formula; system; theory; smallest bonded Ru–Ru distance [Å]; maximum bond distance r_max(Ru–Ru) [Å]; r(Ru_surf–C_ads) [Å]
adsorbate-free Ru (0001) facet; "surface Ru atom (bonded to 9 Ru, and to C of the adsorbate; 0.1 Å above the adsorbate-free surface's top heavy atom) beside intact adsorbed CO, surface coverage 0.99 nm⁻²"; r2SCAN+rVV10; 2.70; 2.72; 1.88